1. ReZr18Sc17 (C2, no. 5): PBEsol G-modulus 24 GPa, Young's modulus E 64 GPa
2. ordered Sc0.25Ga0.75N (Pmn21, no. 31): r2SCAN calculated VBM–CBM gap 3.0 eV
3. ordered Ge0.5Si0.5O2 (C2/c, no. 15), compare: mixture: PBEsol against the same mixture relaxed again formation energy with respect to competing phases (PBEsol) 76 meV atom⁻¹
4. MgTi2O4 (Cmcm): PBEsol crystal density 4.53 g cm⁻³, formation energy with respect to competing phases 38 meV atom⁻¹, electronic density of states at the Fermi level N(EF) 0.33 per eV per atom; vs observed: MgTi2O4 (spinel, Fd-3m): density = 4.05 g/cm³ (pycnometry)
5. SrPd2As2 (I4/mmm), (105) surface: PBEsol vacuum work function 3.4 eV
6. BeSiN2 (P41212, no. 92): a calculation of effective masses (r2SCAN on HSE06's structure, without spin-orbit coupling) conduction-band density of states effective mass 0.80 mₑ, density of states effective mass of holes mdh 1.56 mₑ, average hole effective mass 1.47 mₑ, smallest splitting between the lowest and next conduction bands near the conduction band minimum 0.13 eV, effective electron mass mn* in the direction of lowest mass 0.45 mₑ, effective electron mass mn* in the direction of largest mass 0.64 mₑ
7. ScPd2LiSe2 (I-42d, no. 122): r2SCAN E_f -1.0 eV/atom
8. AlCu (Pnma, no. 62): r2SCAN magnetic moment 0.0 μB/atom
9. La5O4Se2F2 (R-3m): r2SCAN bulk modulus B 98 GPa
10. Zr19Te20 (Pm, no. 6): r2SCAN volume 25 Å³/atom
11. ZnBi2Te2S2 (R-3m, no. 166): r2SCAN+rVV10 magnetic moment 0.0 μB/atom
12. Nb12N13 (I-4m2, no. 119): r2SCAN volume 11 Å³/atom
13. beta-InTlS2, cadmium substituting for indium: r2SCAN+rVV10, against HSE06's band edges depth of the deepest CTL from the closest band edge 0.41 eV, position of the defect's donor level below E_CBM 1.74 eV, dopant acceptor level above the VBM 0.41 eV
14. Ga3Cd2As3Se2 (Imm2, no. 44): r2SCAN+rVV10 bulk modulus B 65 GPa
15. RbTaSb2 (C2/c): r2SCAN bulk modulus B 16 GPa
16. Cu2Ni3Sc (02-21) surface (R3m, no. 160), non-spin-polarized: r2SCAN γ_surf 2.1 J m⁻²
17. Cu2Ni10Y5 (Imm2, no. 44), helium interstitial: r2SCAN net spin moment change of the simulation cell after inserting one helium atom 0.00 μ_B
18. Ge2O6Te (P31m, no. 157): r2SCAN magnetic moment 0.0 μB/atom
19. RuMgSi (P4/nmm, no. 129): r2SCAN crystal density 5.10 g cm⁻³, formation energy with respect to competing phases 11 meV atom⁻¹, atomisation energy per atom 4.73 eV/atom, electronic density of states at the Fermi level N(EF) 0.39 per eV per atom
20. LiBeSb (P63mc), (10-11) surface: r2SCAN+rVV10 γ_surf 0.8 J m⁻²
21. NiHf3S6 (R3): r2SCAN G-modulus 41 GPa, Young's modulus E 101 GPa
22. Mn4Sb2O9 (Pbcn, no. 60): r2SCAN+U G-modulus 47 GPa, Young's modulus E 126 GPa
23. Mg5ZnO6 (C2/m): r2SCAN elongation of the equilibrium morphology 1, particle flatness (Wulff model) 1, relative area of the most exposed facet family in the Wulff construction 67 %, mean specific surface energy of the Wulff polyhedron 1.05 J m⁻², formation energy at a particle size of 5 nm -2.667 eV/atom, Wadell sphericity of the Wulff polyhedron 0.81
24. Ag3DyTe3 (R-3, no. 148): r2SCAN+rVV10 splitting between the lowest and next conduction bands at the conduction band minimum 0.67 eV, smallest separation ΔE_min to the next band for near-edge hole states 0.00 eV, minimum eigenvalue of the hole effective-mass tensor 0.35 mₑ, hole effective mass in the heaviest direction 0.72 mₑ, depth of the highest opposite-spin valence state below the valence band maximum 0.00 eV, splitting between the top two valence bands at the VBM 0.00 eV